Computed values

## a-In–Ga–Zn–O with cation ratio In:Ga:Zn = 2:3:1, O atom (of a hydroxyl; neighbours Ga at 1.88 Å (which has 4 O), In at 2.22 Å (5 O); H at 0.978 Å; 0.98 Å from the defect) at interstitial H (charge +1; as a hydroxyl; nearest metals Ga at 2.3 Å, Zn at 2.5 Å, In at 2.6 Å, Ga at 3.0 Å and In at 3.2 Å)
r2SCAN ΔSCF results
remark: a learned potential made the glass; without the cell's charged background, about 0.2 eV higher per unit of positive charge
E<sub>B</sub>(O 1s) − ⟨E<sub>B</sub>(O 1s, defect-free film)⟩: 1.75 eV